{"formula": "(010)-oriented YPSe₃S surface", "sg": "#2", "case": "top layer Se, then Se and PSe, from the bulk band edges", "xc": "DFT-HSE06", "conduction band minimum below the vacuum level [eV]": 4.40}
{"formula": "(001)-oriented BeCu₂GeTe₄ surface", "sg": "#82", "case": "top layer a half-occupied layer of CuGe, then 2 Te, from the bulk band edges", "xc": "r²SCAN+rVV10", "conduction band minimum below the vacuum level [eV]": 4.48}